[r²SCAN] Sr3Ni2H9 (I4/mmm): K_0 = 62 GPa
[r²SCAN] Ti3Tc2Sn (P4/mmm): K_0 = 172 GPa
[r2SCAN+U] Cs2CoSiO4 (Cmc21): K_0 = 39 GPa
[r²SCAN] HfTi3C2 (P-3m1): K_0 = 142 GPa
[r²SCAN] YZrN2 (R-3m): K_0 = 216 GPa
[r²SCAN] CoPt4 (I4/mmm): K_0 = 254 GPa
[r²SCAN] keutschite (AgCu2AsS4): K_0 = 74 GPa
[r2SCAN+U] Tl2MoF5 (C2/c): K_0 = 31 GPa